gas-phase dissociative ionization e⁻ + EtPO3H2 → CH3CH2P(O)OH⁺ + OH + 2 e⁻, parent molecule: ethylphosphonic acid by CCSD(T)//ωB97X-D3(BJ) (remark: not checked against measurements) => thermodynamic energy threshold E_thr at 0 K 12.50 eV
the gas-phase dissociative electron attachment e⁻ + Si(OH)(OEt) → Si(OH)⁻ + OEt by ωB97M-V//ωB97X-D3(BJ) (remark: not checked against measurements; a structure keeps a stray imaginary mode) => thermodynamic energy threshold E_thr at 0 K 4.49 eV
gas-phase dissociative electron attachment e⁻ + MoF5(SMe) → MoF5⁻ + SMe by PBE0-D3(BJ)//ωB97X-D3(BJ) (remark: not checked against measurements) => thermodynamic energy threshold E_thr at 0 K -1.85 eV
gas-phase dissociative electron attachment e⁻ + TiCl3(OPh) → TiCl2(OPh)⁻ + Cl by B2GP-PLYP-D3(BJ)//ωB97X-D3(BJ) (remark: not checked against measurements) => thermodynamic energy threshold E_thr at 0 K 2.52 eV
gas-phase electron-impact dissociative ionization NH2I + e⁻ → H⁺ + NHI + 2e⁻ by CCSD(T)//ωB97X-D3(BJ) (remark: not checked against measurements) => thermodynamic energy threshold E_thr at 0 K 17.61 eV
the gas-phase dissociative ionization e⁻ + SiH2(NEt2) → SiH(NEt2)⁺ + H + 2 e⁻ by r2SCAN-D4//ωB97X-D3(BJ) (remark: not checked against measurements) => thermodynamic energy threshold E_thr at 0 K 9.88 eV
reaction Hf(NH2)2(g) + e⁻ → Hf(NH2)(g) + NH2⁺(g) + 2e⁻ by ωB97M-V//ωB97X-D3(BJ) (remark: not checked against measurements; the spin-orbit correction may lower a closed shell slightly too much) => thermodynamic energy threshold E_thr at 0 K 15.53 eV
gas-phase ion-pair formation e⁻ + Ti(C5Me5) → Ti⁺ + C5Me5⁻ + e⁻ by ωB97M-V//ωB97X-D3(BJ) (remark: not checked against measurements; far from the other functionals; a ground state's spin is unsure) => thermodynamic energy threshold E_thr at 0 K 8.48 eV
gas-phase dissociative electron attachment e⁻ + Hf(NMe2)2(OH)2 → Hf(NMe2)(OH)2 + NMe2⁻ by B2GP-PLYP-D3(BJ)//ωB97X-D3(BJ) (remark: not checked against measurements) => thermodynamic energy threshold E_thr at 0 K 3.57 eV
the gas-phase dissociative ionization e⁻ + MoCp2(OH)2 → MoCp2(OH)⁺ + OH + 2 e⁻ by PBE0-D3(BJ)//ωB97X-D3(BJ) (remark: not checked against measurements) => thermodynamic energy threshold E_thr at 0 K 8.48 eV
gas-phase dissociative electron attachment e⁻ + Ge(CH2SiMe3)Cl3 → Ge(CH2SiMe3)Cl2 + Cl⁻ by PBE0-D3(BJ)//ωB97X-D3(BJ) (remark: not checked against measurements) => thermodynamic energy threshold E_thr at 0 K 0.41 eV
gas-phase ion-pair formation e⁻ + Si(tBu)Cl2 → SiCl2⁻ + tBu⁺ + e⁻ by CCSD(T)//ωB97X-D3(BJ) (remark: not checked against measurements) => thermodynamic energy threshold E_thr at 0 K 7.37 eV
gas-phase dissociative ionization e⁻ + PH2(OiPr) → PH(OiPr)⁺ + H + 2 e⁻ by B2GP-PLYP-D3(BJ)//ωB97X-D3(BJ) (remark: not checked against measurements) => thermodynamic energy threshold E_thr at 0 K 10.68 eV
dissociative electron attachment to gas-phase SiHFBrI yielding F⁻ and SiHBrI by B2GP-PLYP-D3(BJ)//ωB97X-D3(BJ) (remark: not checked against measurements) => thermodynamic energy threshold E_thr at 0 K 2.98 eV
gas-phase dissociative electron attachment e⁻ + TaCl3(NMe2) → TaCl3 + NMe2⁻ by r2SCAN-D4//ωB97X-D3(BJ) (remark: not checked against measurements; a ground state's spin is unsure) => thermodynamic energy threshold E_thr at 0 K 3.28 eV
the gas-phase dissociative ionization e⁻ + Me-amd → CH3NC(CH3)NCH2 + H⁺ + 2 e⁻, parent molecule: the neutral radical of the N,N'-dimethylacetamidinato ligand by PBE0-D3(BJ)//ωB97X-D3(BJ) (remark: not checked against measurements) => thermodynamic energy threshold E_thr at 0 K 15.51 eV